{"compound": "RuF5 adsorbed on the Ru(0001) surface precovered with 9.8 × 10^14 O atoms/cm²", "system": "in-plane cell area 1.02 nm²", "method": "rev-vdW-DF2", "d(F_ads–Ru_surf), shortest [angstrom]": 2.11, "d_max(Ru-F) within the adsorbate [angstrom]": 2.06}